Computed values

Au₂Hg₂InPd₁₁Sb₂ (Cmmm, no. 65)
functional: r²SCAN
net magnetic moment: 0.00 μB/atom

Ge₅Hf₆ (Ibam, no. 72)
functional: r²SCAN
net magnetic moment: 0.00 μB/atom

CO₂Sc₂Ti (P6₃/mmc, no. 194)
functional: r²SCAN
net magnetic moment: 0.00 μB/atom

Ta2Se (P4/ncc)
functional: r2SCAN+D4
net magnetic moment: 0.00 μB/atom

BO₄V (I4₁/amd, no. 141)
functional: r²SCAN
net magnetic moment: 0.00 μB/atom

Al₂N₃Pu (Cmc2₁, no. 36)
functional: r²SCAN
net magnetic moment: 0.83 μB/atom

Mg₁₃Sb₁₃Sr₆ (P3̄, no. 147)
functional: r²SCAN
net magnetic moment: 0.00 μB/atom

N₄Si₃ (C2/m, no. 12)
functional: PBEsol
net magnetic moment: 0.00 μB/atom

NaLi2BO3 (P21/m)
functional: r²SCAN
net magnetic moment: 0.00 μB/atom

Al₆Mg₄O₁₃ (I4̄3m, no. 217)
functional: r²SCAN
net magnetic moment: 0.00 μB/atom

P₃SV₄ (P6₃/mmc, no. 194)
functional: r²SCAN
net magnetic moment: 0.03 μB/atom

CoO₁₂Rb₂Te₂W (C2/m, no. 12)
functional: r2SCAN+U
net magnetic moment: 0.00 μB/atom

GeO₂ (Pnma, no. 62)
functional: HSE06
net magnetic moment: 0.00 μB/atom

BBaNO (P2₁/c, no. 14)
functional: HSE06
net magnetic moment: 0.00 μB/atom

Sc2MgC (P3m1)
functional: r²SCAN
remark: the magnetic order is undecided
net magnetic moment: 0.04 μB/atom

AlGaO₃ (R3̄, no. 148)
functional: HSE06+D3
net magnetic moment: 0.00 μB/atom

CsK₂Pd₄Sn₂ (Fmm2, no. 42)
functional: PBEsol
net magnetic moment: 0.00 μB/atom

GdGe39PSe32S7 (P1)
functional: r²SCAN
remark: the magnetic order is undecided
net magnetic moment: 0.09 μB/atom

IrMgNi (Imma, no. 74)
functional: PBEsol
net magnetic moment: 0.00 μB/atom

Ac₄P₂SeSi (P4/mmm, no. 123)
functional: r2SCAN+rVV10
net magnetic moment: 0.00 μB/atom

CoGaGeNiSn (P3m1, no. 156)
functional: r²SCAN
net magnetic moment: 0.00 μB/atom

Pt₃Tm (Pm3̄m, no. 221)
functional: r²SCAN
remark: 4f moments left out
net magnetic moment: 0.00 μB/atom

Gd7Ti5O20 (Pmc21)
functional: r²SCAN
remark: the magnetic order is undecided
net magnetic moment: 0.00 μB/atom

Au₈InPd₃ (P3m1, no. 156)
functional: r²SCAN
net magnetic moment: 0.00 μB/atom